Computed values

β-Si₃N₄(0001) (NH₂: 6.0 nm⁻², NH: 6.0 nm⁻²), etch step (*N)2(*NH)GeF + HF(g) + H2O(g) → (*N)2GeF2···*NH2 + H2O(g) (HF adding across the Ge-N back bond (to *NH), with H2O as the proton's relay; Ge in place of the reacting Si atom), simulation cell of 1.50 nm² by HSE06-D3(BJ)//r2SCAN+rVV10 (remark: r2SCAN+rVV10 missed its lab check on barriers) => activation energy from the adsorbed state 1.22 eV, energy of the transition state with respect to the infinitely separated reactants 0.04 eV, transition-state energy relative to the adsorbed products 0.62 eV, overall Ea (max. rise from any state to a later one, incl. desorption) 1.22 eV
otherwise H-covered Si(001) with a (2×1) reconstruction, reaction SiH2Cl* + H* → SiH2* + HCl(g) (elimination from an adsorbed fragment; the group's Cl leaves with the other site's H) at the two atoms of one dimer (Ge-SiH2Cl and Ge-H), A = 2.36 nm² per surface cell by ωB97M-V//r2SCAN+rVV10 (remark: not checked against measurements; a lower path may exist) => E_act, measured from the start of the reaction coordinate 3.07 eV
native oxide of molybdenum, modeled as amorphous MoO₃ with 4.1 OH per nm², reaction Hf(OiPr)4 → Hf(OiPr)3* + OiPr* (Hf(OiPr)4 = tetraisopropoxohafnium), A = 1.46 nm² per cell by HSE06-D3(BJ)//r2SCAN+rVV10 (remark: r2SCAN+rVV10 missed its lab check on barriers; from a constrained structure, not a true saddle; includes a rearrangement of the surface; one patch of a glass that a learned potential made) => activation barrier from the adsorbed state 0.49 eV
clean dimer-reconstructed Si(001)-2×1, four dimers per supercell, reaction SiH4(g) → SiH3* + H* (dissociative adsorption) at the two atoms of one dimer (bare Si and bare Si), A = 1.18 nm² per surface cell by HSE06-D3(BJ)//r2SCAN+rVV10 (remark: r2SCAN+rVV10 missed its lab check on barriers) => activation energy from the adsorbed state 0.25 eV, ETS − E(separated reactants) -0.25 eV, barrier for the reverse reaction 2.03 eV
hydroxylated m-HfO₂(1̄11) with 2.3 terminal and 2.3 bridging OH groups per nm², reaction O-Hf(C5H5)(NMe2)2* + H2O → O-Hf(C5H5)(NMe2)(OH)* + HNMe2 (co-reactant's ligand exchange; following O-H* + HfCp(NMe2)3 → O-Hf(C5H5)(NMe2)2* + HNMe2; the grafted Hf is bonded to two O of the surface), A = 1.31 nm² per surface cell by r2SCAN+rVV10 (remark: this method missed its lab check on barriers; a higher saddle may lie on the way; the barrier may be largely the molecule's release from another site) => activation energy from the adsorbed state 2.09 eV, ETS − E(separated reactants) 0.73 eV, barrier for the back reaction of the adsorbed products 0.86 eV
methylated amorphous SiO₂ with 2.8 Si-CH₃/nm² and 1.4 OH/nm² (model of SiOCH), reaction O-H* + Mo(cht)(CO)3 → O-Mo(CO)3(cht·H)* (Mo(cht)(CO)3 = tricarbonyl(cycloheptatriene)molybdenum), A = 1.45 nm² per cell by HSE06-D3(BJ)//r2SCAN+rVV10 (remark: r2SCAN+rVV10 missed its lab check on barriers; a lower path may exist; a structure isn't fully relaxed; one patch of a glass that a learned potential made; the slab may have a lower form) => activation barrier from the adsorbed state 1.00 eV, energy of the transition state with respect to the separated reactants 0.10 eV
amorphous Ta₂O₅ surface with an OH density of 4.7 nm⁻², reaction O-H* + SiMe2(NMe2)2 → O-SiMe2(NMe2)* + HNMe2 (SiMe2(NMe2)2 = bis(dimethylamino)dimethylsilane), A = 1.27 nm² per cell by r2SCAN+rVV10 (remark: this method missed its lab check on barriers; a lower path may exist; one patch of a glass that a learned potential made; the saddle may be that of another motion; the slab has a lower form) => activation barrier from the adsorbed state 0.39 eV, energy of the transition state with respect to the separated reactants -1.03 eV
OH-covered wurtzite CoO(0001) (5.7 bridging OH/nm²) as a model for the native oxide on Co, reaction MoCl5 → MoCl4* + Cl* at a full inhibitor layer of acetic acid (bound by AcOH + OH* → C2H3O2* + H2O; 5.7 per nm²), A = 1.40 nm² per cell by rev-vdW-DF2//r2SCAN+rVV10 (remark: not checked against measurements; a higher saddle may lie on the way; from a constrained structure, not a true saddle; its electronic state is in doubt; the adsorbed precursor is ionized, so this holds only at about one per cell; the constraint may raise the top; this method nearly closes the oxide's gap) => activation barrier from the adsorbed state 2.90 eV